| compound | symmetry | system | method | remark | substitution energy [eV] |
|---|---|---|---|---|---|
| α-Zr<sub>2</sub>N<sub>2</sub>S | - | O<sub>N</sub>, 1 in 12 | HSE | doubtful: it includes the strain energy of another functional's geometry | -2.20 |
| Hf<sub>3</sub>Ta<sub>2</sub>S<sub>5</sub>Se<sub>5</sub> | #156 | As<sub>S</sub> (site 1 of 5), 1 in 15 | optB88-vdW | doubtful: it includes the strain energy of another functional's geometry | 1.66 |
| In2Ga5P7 | Cm | Sn substituting for In (site 2 of 2), 1 in 4 | LDA | doubtful: it includes the strain energy of another functional's geometry | 1.22 |
| NbAu<sub>2</sub> | #191 | Y<sub>Nb</sub>, 1 in 9 | MACE-MPA-0 (machine-learned potential) | - | -1.39 |